Calculated properties

| crystal | symmetry | system | method | result |
|---|---|---|---|---|
| Hf5Co4Pd(101) slab | P4/mmm | 9.2 Å thick film | DFT (PBEsol) | net spin moment 0.1 Bohr magnetons per atom |
| PdAu4Ag4 | I4/mmm | (110) surface, 12.2 Å film | DFT (r2SCAN) | density of electronic states g(E) within roughly 0.2 eV on either side of the Fermi level 0.250 states/eV per atom |